{"formula": "rhombohedral Nb2V3Fe", "sg": "R-3m", "case": "(0001) biaxial strain, ε∥ = +3%, ε⊥ = 0", "xc": "HSE06 hybrid DFT", "remark": "doubtful: the k-mesh, or the interpolation on it, may be too coarse", "density of states within about 0.2 eV of the Fermi level [states/eV per atom]": 0.462}
{"formula": "orthorhombic Ca3SeC3", "sg": "Cmmm", "case": "+1% uniaxial strain parallel to [010]", "xc": "DFT (PBEsol)", "energy relative to the unstrained cell [meV/atom]": 0.965, "uniaxial stress, positive in tension [GPa]": 1.567}